r2SCAN predicts that Ga2TeSe (R3m, rhombohedral) (remark: doubtful: it includes the strain energy of another functional's geometry) has a formation enthalpy of -0.54 eV/atom.